DFT (PBE) gives hexagonal CuNi (space group No. 187) (at 7.5 GPa) a ΔV/V_0 of -3.942 %.
PBE+D3(BJ) predicts that trigonal TiSnS4 (space group No. 156) (at 1 GPa) has a ΔV/V_0 of -2.624 %.
r2SCAN meta-GGA predicts that tetragonal TeMoO6 (space group No. 127) (at 5 GPa) has a ΔV/V_0 of -3.288 %.
DFT (PBE) predicts that SiO2 (space group P6322) (at 8 GPa) has a ΔV/V_0 of -15.00 %.
r2SCAN meta-GGA predicts that La2ScAlO6 (space group P4/mmm) (at 4 GPa) has a ΔV/V_0 of -2.021 %.
DFT (PBEsol) predicts that KCsClI (space group P4/mmm) (at 0.5 GPa) has a ΔV/V_0 of -3.724 %.
DFT (PBEsol) predicts that Mg5ZnO6 (space group P31m) (at 5 GPa) has a ΔV/V_0 of -3.909 %.
DFT (PBE) gives SnBi2Te4 (space group I-4m2) (at 3 GPa) a ΔV/V_0 of -6.835 %.
DFT (PBEsol) gives trigonal C5Si7 (space group No. 156) (at 1.5 GPa) a ΔV/V_0 of -0.832 %.
DFT (PBEsol) predicts that rhombohedral ScGa2Al2N5 (space group No. 160) (at 10 GPa) has a ΔV/V_0 of -4.885 %.
DFT (PBEsol) gives tetragonal Cu2CoSiS4 (space group No. 121) (at 2.5 GPa) a ΔV/V_0 of -2.473 %.
DFT (PBEsol) gives tetragonal Pb2SnTiO6 (space group No. 123) (at 12 GPa) a ΔV/V_0 of -5.799 %.
DFT (PBEsol) gives trigonal NbMoN2 (space group No. 156) (at 4 GPa) a ΔV/V_0 of -1.657 %.
DFT (PBEsol) gives rhombohedral In4GaAs5 (space group No. 160) (at 1 GPa) a ΔV/V_0 of -1.657 %.
DFT (PBEsol) gives hexagonal InGaO3 (space group P63/mmc) (at 1.5 GPa) a ΔV/V_0 of -0.782 %.
r2SCAN meta-GGA predicts that tetragonal WMoO6 (space group No. 123) (at 4 GPa) has a ΔV/V_0 of -1.581 %.
DFT (PBEsol) predicts that tetragonal Li2TaNbO6 (space group No. 83) (at 2 GPa) has a ΔV/V_0 of -1.265 %.
PBE+D3(BJ) gives trigonal Mo2ReS6 (space group No. 156) (at 1 GPa) a ΔV/V_0 of -2.106 %.
PBE+D3(BJ) gives trigonal Te (space group P3121) (at 1.5 GPa) a ΔV/V_0 of -3.883 %.
rev-vdW-DF2 gives trigonal Si3C2Sn (space group No. 156) (at 2 GPa) a ΔV/V_0 of -3.871 %.
DFT (PBE) predicts that tetragonal HfNbGe2O8 (space group No. 115) (at 4.5 GPa) has a ΔV/V_0 of -3.052 %.
r2SCAN meta-GGA gives tetragonal W4N3 (space group No. 139) (at 2 GPa) a ΔV/V_0 of -0.569 %.
DFT (PBEsol) gives wurtzite GaN (space group P63mc) (at 4 GPa) a ΔV/V_0 of -2.004 %.
r2SCAN meta-GGA predicts that tetragonal NbZr3O8 (space group No. 139) (at 1.5 GPa) has a ΔV/V_0 of -0.560 %.
PBE+D3(BJ) gives hexagonal AlBN2 (space group No. 187) (at 2 GPa) a ΔV/V_0 of -6.247 %.
DFT (PBE) predicts that Sn2ZrTiO6 (space group P4mm) (at 8 GPa) has a ΔV/V_0 of -8.630 %.
DFT (PBE) gives tetragonal cesium silver antimony iodide (space group No. 123) (at 4 GPa) a ΔV/V_0 of -15.57 %.
DFT (PBE) predicts that tetragonal Sr2TaSnO6 (space group No. 123) (at 2.5 GPa) (remark: doubtful: the k-mesh, or the interpolation on it, may be too coarse) has a ΔV/V_0 of -2.978 %.
rev-vdW-DF2 gives hexagonal Ge2SiC (space group No. 187) (at 4 GPa) a ΔV/V_0 of -16.70 %.
DFT (PBEsol) predicts that BaAl4 (space group I4/mmm) (at 2 GPa) has a ΔV/V_0 of -3.367 %.
DFT (PBEsol) predicts that alpha-Al2O3 (space group R-3c) (at 12 GPa) has a ΔV/V_0 of -4.389 %.
rev-vdW-DF2 gives ZnCu2SnO4 (space group P4mm) (at 6 GPa) a ΔV/V_0 of -13.51 %.